| compound | case | theory | remark | energy change on going from the polar form to this one [meV per 8-atom cell] |
|---|---|---|---|---|
| TaOBrI monolayer, NbOI2 structure type, alternately Br- and I-bridged, dimerized across Br | paraelectric reference structure, own optimized lattice constants | GGA-PBEsol | not checked against measurements; it has no polar well | 0.0 |
| Janus monolayer of NbOClI (NbOI2-type) with Cl facing up and I facing down | in a form with the cell's two metals shifted opposite ways, on its own relaxed lattice | GGA-PBEsol | not checked against measurements | 0.16 |
| Janus monolayer of NbOFCl (NbOI2-type) with F facing up and Cl facing down | with no polar displacement, on the polar form's lattice | r2SCAN+rVV10 | not checked against measurements | 11.91 |